{"compound": "La2CuPd5Al", "space_group": "Cm, #8", "method": "r²SCAN", "remark": "doubtful: the cell and its end members may not have kept one structure", "mixing enthalpy with respect to P-3m1 La2Pd6Al and P-3m1 La2Cu6Al [meV/atom]": 5.497}